DFT results

compound & space group & system & theory & result & experiment \\
\hline
strontium protactinium nitride Sr₂PaN₃ & #70 & - & HSE06 & theoretical least direct gap 2.35 eV; theoretical band gap with spin-orbit coupling 2.18 eV & - \\
calcium thallium indium nitride Ca₂Tl₃InN & #160 & - & r²SCAN & theoretical band gap 0.0 eV & - \\
Si₄₁C₃₉ & #8 & - & r²SCAN & bulk modulus 221 GPa & - \\
tantalum manganese cobalt antimonide TaMnCo₂Sb₂ & #122 & - & the study of a magnetic slab (r2SCAN) & theoretical gap in the insulating spin channel at the face 0.45 eV & - \\
Zn₄GeTe₅ & #82 & - & HSE06 & theoretical least direct gap 1.98 eV & - \\
magnesium titanium nitride MgTiN₂ & #166 & (101̄4) surface plane & PBEsol & ionization energy 4.2 eV & - \\
Cu₄Se₅S & #59 & - & r²SCAN & shear modulus 15 GPa; Young's modulus 42 GPa & - \\
15R-ZnS & - & - & r²SCAN & shear modulus 35 GPa; Young's modulus 92 GPa & ZnS (phase not stated): Young's modulus = 74.5 GPa (CVD); ZnS (β, F-43m): shear modulus = 31.2 GPa \\
CsVO₂(SO₄) & #57 & - & an optimally tuned hybrid (PBE-based) & tuned share of exact exchange at short range 37.5 %; spread of the Wannier function that it's tuned on 0.85 Å² & - \\
In₂VO₄(AsO₄) & #38 & neutral missing O atom (Va_O), O-rich & r²SCAN & defect formation energy 2.3 eV & - \\
rubidium gold selenide Rb₃AuSe₂ & #167 & - & r2SCAN+rVV10 & theoretical band gap 2.4 eV & - \\
zirconium antimonide ZrSb₃ & #11 & (001) surface plane & r2SCAN+D3 & work function 4.3 eV & - \\
platinum scandium chloride PtSc₆Cl₁₀ & #2 & - & the study of doping limits (r2SCAN+rVV10, against HSE06's band edges) & p-type doping limit above the valence-band top -0.67 eV; n-type doping limit below the conduction-band bottom -0.08 eV & - \\
barium silver carbide Ba₇Ag₈C₃₂ & #47 & - & r2SCAN+rVV10 & volume 17 Å³/atom & - \\
CsSc8Si2Te8 & P2/m & - & r2SCAN+rVV10 & shear modulus 22 GPa; Young's modulus 55 GPa & - \\
(011) intermetallic NiPdCuIn surface & #47 & no spin & r²SCAN & surface energy 1.5 J/m2 & - \\
lithium nickel gallium silicide Li₂Ni₂Ga₂Si & #166 & (101̄4) surface plane, no spin & PBEsol & work function 3.6 eV & - \\
zinc titanium nitride ZnTiN₂ & #4 & - & the study of doping limits (r2SCAN+rVV10, against HSE06's band edges) & p-type doping limit above the valence-band top 1.40 eV; n-type doping limit below the conduction-band bottom 0.97 eV; lower doping limit 0.97 eV & - \\
Ba7Ca8SnO16 & Pmn21 & - & r2SCAN0 & theoretical band gap 4.2 eV & - \\
intermetallic Pd₃Au₂Hg₂Cd₄ & #65 & - & r²SCAN & energy of formation -0.3 eV/atom & - \\
tin tantalum fluoride Sn₂TaF₉ & #198 & - & r2SCAN+rVV10 & density 4.62 g/cm³; energy above competing phases 28 meV/atom; cohesive energy 4.87 eV/atom & - \\
LiAl₂SbTe₂ & #119 & - & r2SCAN+rVV10 & bulk modulus 39 GPa & - \\
CuInSiS4 & I-4 & - & GLLB-SC & theoretical excess of the least direct gap over the band gap in GLLB-SC 0.00 eV & - \\
(112̄3) intermetallic Mg₂PtCu₃ surface & #166 & - & r²SCAN & work function 4.2 eV & - \\